{"compound": "La₅Ag₂Sn", "space_group": "I4/mcm", "system": "Y substitutional on La (Y_La) (12-fold site), 1/20 substitution", "method": "r2SCAN", "ΔE_sub [eV]": 0.00}